{"compound": "substitutional Pt on the Si site with added H near the Si3N4/Si(001) interface", "system": "3.9 Å into the Si from interface 1", "method": "r2SCAN", "remark": "one site in one model; one charge is only metastable; not checked against measurements", "ε(-1/-2) − E_VBM, Si [eV]": 1.07}